gaseous RuO(chd)(CO)2, chd: 1,3-cyclohexadiene by r2SCAN-D4//ωB97X-D3(BJ) (remark: a species has a lower, rearranged form) → energy of the triplet relative to the singlet 51.7 kJ/mol
gaseous LaF by ωB97M(2)//PBE0-D3(BJ) → energy of the triplet relative to the singlet 21.0 kJ/mol
gaseous Ru(CH2CHCH2)2 by PBE0-D3(BJ)//ωB97X-D3(BJ) → energy of the triplet relative to the singlet 3.5 kJ/mol
gaseous [V(NHMe)4]2 by ωB97M-V//PBE0-D3(BJ) (remark: spin-contaminated; a ground state's spin is unsure) → energy of the triplet relative to the singlet 0.5 kJ/mol